| Compound | Symmetry | Case | Functional | Remark | Result |
|---|---|---|---|---|---|
| TiMoSe4 | P-6m2 | - | LDA+SOC | - | calculated band gap 0.0 eV |
| K2PdCl6 | Fm-3m | S substituting for Cl, 4.17% S | PBE | - | net spin moment of the cell 1 μB; largest spin moment on one atom 0.514 μB |
| cobalt diphosphide | No. 14 | - | r2SCAN | - | formation energy -0.5 eV per atom |
| RuPd4AlI2 | I4/mmm | - | LDA (VWN) | - | density of states within about 0.2 eV of the Fermi level 0.857 states/eV per atom |
| Hf1 O9 Sr3 Ti2 | No. 164 | - | WC | - | volume 12 Å³ per atom |
| trigonal selenium | - | substitutional Sb atom, substitution level 1/27 | r2SCAN+D3(BJ) | doubtful | net spin moment of the cell 0.185 μB; largest spin moment on one atom 0.032 μB |
| La1 O8 Sc1 Ta2 | No. 8 | - | HSEsol | doubtful: it includes the strain energy of another functional's geometry | energy of mixing from LaTaO4 and ScTaO4 in the Cmc21 structure 14.41 meV/atom |
| BaMgC2O6 | R-3m | (11-20) surface, 7.6 Å film | PBE+D3(BJ) | - | electron affinity 2.6 eV |
| Al1 Ga2 In1 O6 | No. 146 | neutral In vacancy defect, 40-atom host supercell | HSE06@PBE | - | calculated widest gap near the Fermi level 2.308 eV; calculated gap between filled and empty levels 0.426 eV; net spin moment of the cell 2.999 μB; largest spin moment on one atom 0.309 μB |
| C1 N1 Zr2 | No. 123 | (110) surface, slab thickness = 9.2 Å | LDA | - | density of states within about 0.2 eV of the Fermi level 0.193 states/eV per atom |
| alpha-MgH2 | P42/mnm | (100) surface, 6.8 Å film | HSE06@PBE | - | electron affinity 2.4 eV |
| Ag1 Na2 Sb1 | No. 63 | - | HSE06@PBE | - | calculated band gap 1.1 eV |